Simulation summary

| Formula | Space group | System | Theory | Result |
|---|---|---|---|---|
| rosiaite-type calcium metaantimonate | - | -3% biaxial strain in the (0001) plane | DFT-PBEsol | E(ε) − E(0) 23.88 meV/atom; average in-plane stress (tensile positive) -9.616 GPa |
| ZrPtGe | No. 216 | -4.5% biaxial strain in the (001) plane, other dimensions held | PET-OMat-S (machine-learned potential) | E(ε) − E(0) 90.60 meV/atom; average in-plane stress (tensile positive) -17.87 GPa |
| chalcopyrite-type CuPN₂ | - | -3.6% uniaxial strain along [001] | PET-OMat-S+D3(BJ) (machine-learned potential) | E(ε) − E(0) 7.254 meV/atom; uniaxial stress (tension positive) -6.750 GPa |
| 27R-carborundum | - | +2% uniaxial strain along [0001], other dimensions held | DFT-r2SCAN | E(ε) − E(0) 7.187 meV/atom; uniaxial stress (tension positive) 10.96 GPa |